DFT results

| formula | symmetry | functional | vibrational free energy at 50 K [meV/atom] | vibrational free energy at 100 K [meV/atom] | vibrational free energy at 200 K [meV/atom] | vibrational free energy at 298 K [meV/atom] | vibrational free energy at 600 K [meV/atom] | vibrational free energy at 1000 K [meV/atom] |
|---|---|---|---|---|---|---|---|---|
| hexagonal La₃BeCrS₇ | P6₃ | r²SCAN | 40 | 37 | 21 | -4 | -123 | -340 |
| monoclinic K₃Y₂ScS₆ | C2/m | r²SCAN+rVV10 | 34 | 32 | 15 | -11 | -136 | -360 |
| tetragonal Ag₂InAlTe₄ | I-4 | r²SCAN+rVV10 | 21 | 13 | -17 | -58 | -227 | -511 |
| RbNiCl3 | P63/mmc | r²SCAN+U | 26 | 20 | -4 | -39 | -191 | -451 |
| PrOs2B2 | Fddd | r²SCAN | 55 | 52 | 37 | 13 | -96 | -298 |
| orthorhombic diiridium trisulfide | Pbcn | r²SCAN | 52 | 50 | 39 | 20 | -79 | -267 |
| cubic ordered Mg₀.₂₅Zn₀.₇₅Se | P-43m | r²SCAN | 30 | 25 | 4 | -27 | -166 | -411 |
| rhombohedral CaSnS₃ | R-3 | r²SCAN | 36 | 33 | 17 | -9 | -132 | -355 |
| cubic Pt₃In₇ | Im-3m | r²SCAN | 19 | 12 | -16 | -56 | -224 | -505 |
| L21 SmAg₂In | - | r²SCAN | 15 | 7 | -25 | -69 | -249 | -547 |
| tetragonal PrPt₃B | P4mm | r²SCAN | 33 | 28 | 6 | -26 | -167 | -413 |
| Li3Sr2C6O6N6F | P63/m | r²SCAN | 115 | 114 | 107 | 95 | 29 | -105 |
| TeSe2 | C2 | r²SCAN+rVV10 | 20 | 13 | -16 | -56 | -222 | -503 |
| monoclinic sodium tetrafluoroantimonate(III) | P2₁/c | r²SCAN+rVV10 | 44 | 40 | 24 | -2 | -120 | -336 |